Ga2In4Te3Se3 (space group Cm)
functional: r²SCAN+rVV10
volume: 30.8 Å³ per atom

Eu2SO6 (space group C2/c), neutral H interstitial, 36-atom cell, from the pure elements
functional: GGA-PBEsol
formation energy: -0.99 eV